Simulation summary

TaMn$_{2}$Fe$_{6}$ intermetallic (I4$_{1}$/amd) by r²SCAN => density 9.01 g/cm³, cohesive energy 4.72 eV/atom, states at Fermi level 0.49 per eV per atom
MnNb3C (P4/nmm) by r²SCAN => density 7.79 g/cm³, energy above competing phases 169 meV/atom, cohesive energy 6.22 eV/atom, states at Fermi level 0.51 per eV per atom
SnRhNa2O6 (P2_1/c) by r²SCAN => density 5.36 g/cm³, energy above competing phases 163 meV/atom, cohesive energy 4.07 eV/atom
BiAl2Se5 (C2/m) by r2SCAN+rVV10 => density 5.05 g/cm³, energy above competing phases 101 meV/atom, cohesive energy 3.60 eV/atom, states at Fermi level 0.07 per eV per atom
WRuIr$_{2}$Pt intermetallic (C2/m) by r²SCAN => density 19.79 g/cm³, energy above competing phases 65 meV/atom, cohesive energy 7.08 eV/atom, states at Fermi level 0.68 per eV per atom
hafnium zirconium carbide (Hf$_{6}$Zr$_{2}$C) (Fm$\bar{3}$m) by r²SCAN => density 11.33 g/cm³, energy above competing phases 110 meV/atom, cohesive energy 6.51 eV/atom, states at Fermi level 0.99 per eV per atom
Ba$_{3}$Fe$_{3}$O$_{6}$(AsO$_{4}$) (P2$_{1}$3) by r2SCAN+U => density 4.32 g/cm³, energy above competing phases 143 meV/atom
Zn$_{2}$GeO$_{3}$ (P2$_{1}$) by r²SCAN => density 5.14 g/cm³, energy above competing phases 32 meV/atom, cohesive energy 4.09 eV/atom
PrPtPb intermetallic (F$\bar{4}$3m) by PBEsol => density 11.35 g/cm³, energy above competing phases 100 meV/atom, states at Fermi level 2.26 per eV per atom
Li5BiO (P21) by r²SCAN => density 3.98 g/cm³, energy above competing phases 16 meV/atom, cohesive energy 3.05 eV/atom
Bi2Te3-type In2Te3 (R-3m) by r2SCAN+rVV10 => density 6.57 g/cm³, cohesive energy 2.93 eV/atom, states at Fermi level 0.218 per eV per atom; vs experiment: In2Te3 (F-43m): cohesive energy 2.72 eV per atom (heats of formation); In2Te3 (sphalerite, F-43m): density 5.8 g/cm³ (high-temperature form)
tungsten silicide (W$_{9}$Si) (P4$_{2}$/mmc) by r²SCAN => density 17.79 g/cm³, energy above competing phases 146 meV/atom, cohesive energy 7.54 eV/atom, states at Fermi level 0.59 per eV per atom
K2Ag (P6/mmm) by r²SCAN => density 2.72 g/cm³, energy above competing phases 220 meV/atom, cohesive energy 1.31 eV/atom, states at Fermi level 0.39 per eV per atom
yttrium copper oxide (Y$_{4}$Cu$_{4}$O$_{9}$) (Pmm2) by r2SCAN+U => density 5.06 g/cm³, energy above competing phases 57 meV/atom
ruthenium carbide (Ru$_{4}$C) (R$\bar{3}$m) by r²SCAN => density 11.45 g/cm³, energy above competing phases 277 meV/atom, cohesive energy 6.28 eV/atom, states at Fermi level 0.94 per eV per atom
copper platinum scandium oxide (CuPtSc$_{2}$O$_{6}$) (C2/m) by r²SCAN => density 6.57 g/cm³, cohesive energy 5.74 eV/atom
bismuth nickel hafnium oxide (Bi$_{2}$NiHfO$_{6}$) (P2$_{1}$/c) by r2SCAN+U+rVV10 => density 9.47 g/cm³, energy above competing phases 63 meV/atom
Fe6Pd (P4/nmm) by r²SCAN => density 8.52 g/cm³, energy above competing phases 0 meV/atom, cohesive energy 4.62 eV/atom, states at Fermi level 0.66 per eV per atom
Mg$_{3}$SiPN$_{5}$ (P2$_{1}$/c) by r2SCAN+rVV10 => density 3.13 g/cm³, energy above competing phases 30 meV/atom, cohesive energy 5.02 eV/atom
gold gallium zirconium oxide (AuGaZrO$_{4}$) (C2/m) by r2SCAN+rVV10 => density 7.12 g/cm³, energy above competing phases 129 meV/atom, cohesive energy 5.75 eV/atom
zinc aluminum arsenide (Zn$_{3}$AlAs$_{3}$) (P4$_{2}$/nmc) by r2SCAN+rVV10 => density 5.10 g/cm³, energy above competing phases 25 meV/atom, cohesive energy 2.86 eV/atom
gallium germanide (Ga$_{4}$Ge$_{3}$) (C2/m) by r²SCAN => density 5.59 g/cm³, energy above competing phases 57 meV/atom, cohesive energy 3.23 eV/atom, states at Fermi level 0.18 per eV per atom
cadmium manganese tungsten oxide (CdMn$_{2}$WO$_{6}$) (R3) by r2SCAN+U+rVV10 => density 7.09 g/cm³
tantalum rhodium germanide (TaRh$_{3}$Ge) (Pnma) by r²SCAN => density 12.90 g/cm³, cohesive energy 6.24 eV/atom, states at Fermi level 0.323 per eV per atom